Calculated properties

With r2SCAN+rVV10, we obtain for Co5Ni [Cmmm] (+1.6% uniaxial strain along [100]) a magnetic moment of 1.66 μB/atom.
Calculations on Au₃Cu₂ [R3̄m] with MACE-MPA-0 (machine-learned potential) yield a frequency of the lowest Γ-point optical mode (negative values denote imaginary frequencies) of 29.71 cm-1.
Calculations on MnRh2Al4 [P4/mmm] (on the lattice of MnRh2Cd4) with MACE-MPA-0 (machine-learned potential) yield a bulk modulus K of 29 GPa.
Calculations on TaIr₂Co [Ama2] with DFT-r2SCAN yield an atomic volume of 13.9 Å³/atom.